DFT results

## BN, sheet, +2.4% uniaxial strain along a shortest lattice vector
DFT-LDA results
strain energy per atom: 12.56 meV per atom
uniaxial stress (tension positive): 6.466 N/m

## Ru4GeSi3 (R3)
PET-OMat-S (machine-learned potential) results
K_0: 187 GPa

## Ge3Si3N8 (P-6), ε_[0001] = +0.5%, uniaxial
PET-OMat-S (machine-learned potential) results
volume: 11.6 Å³ per atom

## AlTaC2 (P6_3mc)
DFT-LDA results
theoretical lowest direct band-gap energy E_dir: 1.028 eV

## ScCu2 (I4/mmm)
SevenNet-l3i5 (machine-learned potential) results
volume: 15.3 Å³ per atom

## SnO2 (P42/mnm), on the lattice of RuO2
HSE06 hybrid DFT results
theoretical band gap: 4.43 eV
experimental value: unstrained SnO2 (rutile, P42/mnm): band gap 3.5 eV

## Sn2S3Se (P3m1)
PBE+D3(BJ) results
theoretical lowest direct band-gap energy E_dir: 1.208 eV

## PbGeSTe (Pmmn)
PW91 results
remark: doubtful: it includes the strain energy of another functional's geometry
ΔE_f: -0.29 eV/atom